| crystal | case | functional | remark | quadrupole coupling C_Q of ¹⁷O [MHz] | field-gradient asymmetry η |
|---|---|---|---|---|---|
| low-density amorphous structure of InGaZnO4 at 5.24 grams per cubic centimetre | O atom (bonded to 2 Ga and 1 Zn; 2.90 Å from the defect) at an O vacancy holding two H (charge 0; as two H on metals; the missing O was bonded to 2 Ga and 1 Zn; nearest metals Zn at 1.7 Å, Ga at 2.0 Å, Ga at 2.7 Å, Zn at 2.8 Å and Zn at 3.5 Å) | r²SCAN | such values missed their lab check; a learned potential made the glass; includes a lasting rearrangement of the glass | -5.10 | 0.72 |